Simulation summary

crystal, space group, system, functional, remark, result
platinum silicide(001), "Pnma, no. 62", "MnP-type structure, axes b < a < c, 17.9 Å slab, cut between atomic planes 0.98 Å apart, with Si outermost on both sides, reconstructed in a cell of 5.61 × 7.22 Å, on one of the slab's two faces, for the Pt atom 1.02 Å below the outermost atom", r²SCAN, "in r2SCAN the structure is unstable, or nearly so, even before it's strained", Bader charge -1.22 e; nearest Pt–Si separation 2.38 angstrom
amorphous 2:1:2 indium-gallium-zinc oxide, -, "O atom (bonded to 1 In, 1 Ga and 2 Zn; 2.84 Å from the defect) at an O vacancy (charge 0; the missing O was bonded to 1 Ga and 3 Zn; nearest metals Zn at 1.2 Å, Ga at 1.9 Å, Zn at 2.3 Å, Zn at 2.6 Å and Zn at 3.6 Å)", LAK on r2SCAN geometries, such values missed their lab check; a learned potential made the glass, oxygen-17 quadrupolar coupling C_Q -2.61 MHz
rutile SnO2, P42/mnm, "Nb on Sn's site next to Zn on Sn's site, charge +1, spin 1, about C1 symmetry, nucleus: Sn with 6 O at 2.03 to 2.08 Å, 4.7 Å from the atom with the most spin", r2SCAN on HSE06 geometries, -, Voronoi spin population of the atom -0.001 electrons
α-quartz silica, "P3_221, no. 154", "Mg–Mg complex (Mg_Si–Mg_Si), charge -1, spin 1/2, about C1 symmetry, nucleus: Si with 4 O at 1.60 to 1.61 Å, 6.6 Å from the atom with the most spin", HSE06, the isotropic part lacks core polarization, ²⁹Si HFC Axx (principal value of smallest magnitude) -0.38 MHz; ²⁹Si hyperfine parameter A2 (principal values ordered by magnitude) -0.43 MHz; largest-magnitude principal component of A(²⁹Si) -0.66 MHz
the gas-phase reaction Cu(hfac)(CNMe) → Cu(hfac) + CNMe, -, "CNMe: methyl isocyanide, hfac: hexafluoroacetylacetonato", a collision-limit estimate on ωB97M(2)//PBE0-D3(BJ), not checked against measurements, "upper-bound log10 k(p→∞) at 200 °C, with k in s⁻¹ -5.6; upper-bound log10 k(p→∞) at 300 °C, with k in s⁻¹ -1.5; upper-bound log10 k(p→∞) at 400 °C, with k in s⁻¹ 1.3"
single manganese atom on the (111) face of platinum, -, -, r2SCAN+rVV10, -, "shortest distance to an Pt atom at the most stable adsorption site 2.51 angstrom; perpendicular height over the clean surface's highest atom, in the most favorable site 1.92 angstrom; Bader charge at the preferred adsorption site 0.94 e; size of the adatom's Hirshfeld spin moment at its lowest-energy binding site 4.59 μ_B"
[Co(H2PO4)2(H2O)4](aq) + H2PO4⁻(aq) ⇌ [Co(H2PO4)3(H2O)3]⁻(aq) + H2O, -, "ligand, in any protonation state: phosphate", LC-ωPBE-D3(BJ)/SMD//B3LYP-D4 with no outer waters, the same calculation in ωB97M-V/SMD missed its lab check; the method's mean absolute error on like measurements is 10.4 log units, log₁₀ K_bind (25 °C) 4.6
Mo3Al, Pm-3n, "Zr on Mo's site, rich limits set by the pure elements or spontaneous vacancies, ignoring other compounds", optB86b-vdW on r2SCAN geometries, not checked against measurements, "Zr impurity formation energy in the Mo-rich limit, referenced to bulk Zr 0.20 eV; Zr impurity formation energy in the Al-rich limit, referenced to bulk Zr -0.11 eV"
oxidation of the Si-Si bond in the silicon cluster model SiH(SiH3)(OH)-SiH3 by aqueous H2O2/HF, -, "3 additional explicit water molecules, 1 M preassociated etchant, single-step oxidation", ωB97M-V/SMD//B3LYP-D4, this method missed its lab check, "Gibbs free energy of the reactant complex relative to the separated reactants at 25 °C 18.2 kJ/mol; relative Gibbs energy of the TS referenced to separated reactants (2 Si-O bonds formed, Si-Si bond broken, O-O bond broken, 3 H transferred, 25 °C) 98.0 kJ/mol; ΔG of the product complex vs. separated reactants (25 °C) -513.1 kJ/mol"
titanium tantalum nitride TiTaN2, "I4_1/amd, no. 141", "Mg interstitial defect, ordered alloy", optB86b-vdW on r2SCAN geometries, "not checked against measurements; a lower, disordered structure isn't counted; it pushes an atom of Ti off its site", E_sol(Mg) vs. bulk Mg 7.79 eV
the reaction CH2CHNH2* → CHCHNH2* + H* on Co/Si-terminated CoSi2(110), -, -, rev-vdW-DF2, not checked against measurements, "reaction energy relative to isolated adsorbed species, without coadsorbate interactions 0.07 eV"
fluorinated monoclinic HfO2(001) with 7.6 × 10¹⁴ bridging F atoms/cm², -, "S atom (bonded to H and C, and to Hf of the surface; donating an H bond to O) of intact adsorbed EtSH, coverage 0.95 × 10¹⁴ cm⁻²", HSE06 ΔSCF on r2SCAN+rVV10 geometries, "not checked against measurements; one of several forms of this termination; the surface is metastable, as it has a lower form", S 2p3/2 XPS chemical shift with respect to gaseous ethanethiol (S bonded to H and C) 0.03 eV
clean (110)-oriented AlAs surface, -, "neutral O atom on As's site, slab model with a 1.36 nm² lateral cell", r2SCAN+rVV10, includes a rearrangement of the surface, "Bader charge of O in the top atomic layer -1.86 e; oxygen Bader charge, fourth atomic layer -1.82 e"
WS2 monolayer on a polar α-In2Se3 monolayer, -, "√7×√7 on 2×2 cells, rotated by 19°, the polar layer strained to fit", r2SCAN+rVV10, not checked against measurements, biaxial strain of the α-In2Se3 layer 4.23 %; magnitude of the electrostatic potential step across a lone α-In2Se3 layer on this lattice 1.272 V; in-plane strain εxx = εyy of the WS2 layer 0.00 %
amorphous In-Zn-O with In:Zn = 1:2, -, "Zn atom (bonded to 4 O at 1.95 to 2.03 Å) (the lower in coupling of 2 such), pristine structure from quench run 3", HSE06 on r2SCAN geometries, such values missed their lab check; a learned potential made the glass, ⁶⁷Zn quadrupole coupling constant (C_Q) 15.1 MHz
freestanding anatase-phase (I41/amd) TiO2 nanosheet with (101) faces and 6 cation layers, -, "unpassivated slab, 2×1 in-plane supercell, 1 Si in place of Ti per 39 Å², dopants in the second cation plane", one-shot HSE06 on r2SCAN+rVV10 orbitals and geometries, not checked against measurements, solution energy (taking up α-cristobalite and giving off rutile TiO2) 1.136 eV per Si